Simulation summary

Si vacancy near the interface of a HfO₂/SiO₂ stack on Si(110), 0.6 Å into the Si from interface 4, the lower (110) face of Si against SiO2, at a site bonded to 1 O + 3 Si; r2SCAN (remark: one site in one model; shallow levels aren't counted; the defect moves or rebonds away from this site; includes a wider rearrangement of the stack); single stable charge state over the full range of EF in the Si gap 0.00 e
Si dangling bond (backed by two N and one O) with an added CH₃ near the Si₄O₅N₂/Si(001) interface, 1.9 Å into the amorphous Si4O5N2 from interface 1; HSE06 (remark: one site in one model; shallow levels aren't counted; a lower structure may be missing); single stable charge state over the full range of EF in the Si gap 0.00 e
H interstitial close to the Si(111)/Si₃N₄ interface, 2.4 Å into the Si from interface 2, bonded to 1 Si at charge +1, bonded to 1 Si at charge -1; TASK (remark: one site in one model; shallow levels aren't counted); single stable charge state over the full range of EF in the Si gap 1 e
S_Si–H complex near the SiO₂/Si(001) interface (model 3), 3.7 Å into the Si from interface 1; HISS (remark: one site in one model; shallow levels aren't counted); single stable charge state over the full range of EF in the Si gap 1 e